Ca2Co2BSi (C2/m, #12) by r2SCAN → volume per atom 18 Å³ per atom
InAl3AsSb3 (R3m, #160) by HSE06 → computed electronic band gap 0.4 eV
M-fergusonite LuNbO4, biaxially strained by +2% in the (001) plane by PBEsol0+SOC → computed electronic band gap 6.1 eV
Sr2Sb5As (Cm) by HISS → orientationally averaged effective hole mass (harmonic average) 0.316 mₑ, SrSb3–SrAs3 mixing energy (C2/m endmembers as reference) 13.38 meV/atom